Simulation summary

GaTi₂ (P6₃/mmc) (+2% [11-20] uniaxial strain) was studied in PET-OMat-S (machine-learned potential), where its strain energy per atom equals 3.030 meV atom⁻¹ and its σ_uniaxial (tensile > 0) equals 2.998 GPa.
Hf2ZrTiO8 (P2) (+0.8% uniaxial strain along [001]) was studied in DFT-PBE, where its strain energy per atom equals 0.230 meV atom⁻¹ and its σ_uniaxial (tensile > 0) equals 0.786 GPa.
1T-stannic selenide (-1.5% [1-100] uniaxial strain) was studied in PBE+D3(BJ), where its strain energy per atom equals 1.639 meV atom⁻¹ and its σ_uniaxial (tensile > 0) equals -1.368 GPa.
Hf₂S₂SeTe (Pm) (-1.5% [010] uniaxial strain) was studied in PBE+D3(BJ), where its strain energy per atom equals 1.814 meV atom⁻¹ and its σ_uniaxial (tensile > 0) equals -1.435 GPa.
ordered In₁.₅Al₀.₅O₃ (R3) (-0.8% equibiaxial strain in (0001)) was studied in SevenNet-l3i5 (machine-learned potential), where its strain energy per atom equals 1.702 meV atom⁻¹ and its average in-plane stress (tensile positive) equals -2.863 GPa.
Within PBE+D3(BJ), Sb2Se2Te (R3m) (-1% biaxial strain in the (0001) plane) is found to have a strain energy per atom of 1.540 meV atom⁻¹ and an average in-plane stress (tensile positive) of -0.878 GPa.
Sn₂CdPbS₄ (C2/m) (-2.25% biaxial strain in (100), no Poisson relaxation) was studied in DFT (LDA), where its strain energy per atom equals 11.10 meV atom⁻¹ and its average in-plane stress (tensile positive) equals -3.686 GPa.
boron nitride (F-43m) (-1.5% equibiaxial strain in (111)) was studied in DFT-PBE, where its strain energy per atom equals 9.248 meV atom⁻¹ and its average in-plane stress (tensile positive) equals -16.58 GPa.
GaBP₂ (P-4m2) (-3% equibiaxial strain in (001)) was studied in DFT-PBE, where its strain energy per atom equals 21.18 meV atom⁻¹ and its average in-plane stress (tensile positive) equals -7.174 GPa.
Within MACE-MPA-0 (machine-learned potential), α-dititanium trioxide (+1.5% [0001] uniaxial strain, lateral dimensions fixed) is found to have a strain energy per atom of 2.022 meV atom⁻¹ and a σ_uniaxial (tensile > 0) of 4.085 GPa.
NbW2MoS8 (P3m1) (+2% biaxial strain in the (0001) plane, other dimensions held) was studied in PBE+D3(BJ), where its strain energy per atom equals 11.47 meV atom⁻¹ and its average in-plane stress (tensile positive) equals 5.265 GPa.
TeSe11 (C2) (+2.4% biaxial strain in the (001) plane, other dimensions held) was studied in PBE+D3(BJ), where its strain energy per atom equals 3.511 meV atom⁻¹ and its average in-plane stress (tensile positive) equals 0.934 GPa.
ordered Hf₀.₂₅Ti₀.₇₅Si (Pmmm) (+1.5% equibiaxial strain in (010)) was studied in DFT-PBE, where its strain energy per atom equals 4.554 meV atom⁻¹ and its average in-plane stress (tensile positive) equals 2.822 GPa.
Pb₃CuZr₅ (P6₃/mcm) (+1% equibiaxial strain in (10-10)) was studied in EAM (force field), where its strain energy per atom equals -1.637 meV atom⁻¹ and its average in-plane stress (tensile positive) equals -0.822 GPa.
Within MACE-MPA-0 (machine-learned potential), Ti2PtNiSi4 (Pm) (+1.6% biaxial strain in the (001) plane, other dimensions held) is found to have a strain energy per atom of 4.681 meV atom⁻¹ and an average in-plane stress (tensile positive) of 3.074 GPa.
Within DFT-PBE, Pb₃SSe₂ (Immm) (+1.2% equibiaxial strain in (001)) is found to have a strain energy per atom of 2.346 meV atom⁻¹ and an average in-plane stress (tensile positive) of 1.058 GPa.
anhydrous beryllium sulfate (I-4) (-1% [110] uniaxial strain) was studied in DFT-PBEsol, where its strain energy per atom equals 0.393 meV atom⁻¹ and its σ_uniaxial (tensile > 0) equals -0.533 GPa.
Within DFT (LDA), wurtzite indium monoantimonide (P6₃mc) (+3% equibiaxial strain in (11-20)) is found to have a strain energy per atom of 16.13 meV atom⁻¹ and an average in-plane stress (tensile positive) of 2.521 GPa.
Rb2SiF6 (Fm-3m) (+1% uniaxial strain along [111]) was studied in WC, where its strain energy per atom equals -0.027 meV atom⁻¹ and its σ_uniaxial (tensile > 0) equals 0.090 GPa.
Within SevenNet-l3i5+D3(BJ) (machine-learned potential), wurtzite indium mononitride (+1% equibiaxial strain in (11-20)) is found to have a strain energy per atom of 2.048 meV atom⁻¹ and an average in-plane stress (tensile positive) of 2.082 GPa.
Within DFT (LDA), KO3Cl (Pnma) (+4.5% shear strain between [001] and [100]) is found to have a strain energy per atom of 0.809 meV atom⁻¹ and a shear component of the stress tensor of 0.378 GPa.
GaInCu₂O₄ (P-3m1) (-1% [0001] uniaxial strain) was studied in DFT-PBEsol, where its strain energy per atom equals 1.276 meV atom⁻¹ and its σ_uniaxial (tensile > 0) equals -3.234 GPa.
Within PET-OMat-S (machine-learned potential), NiFe₃B₂ (Cmcm) (+2% equibiaxial strain in (001)) is found to have a strain energy per atom of 9.005 meV atom⁻¹ and an average in-plane stress (tensile positive) of 7.901 GPa.
Within DFT-PBE, K2Sn2AsSb (P3m1) (-1% uniaxial strain along [1-100]) is found to have a strain energy per atom of 0.438 meV atom⁻¹ and a σ_uniaxial (tensile > 0) of -0.390 GPa.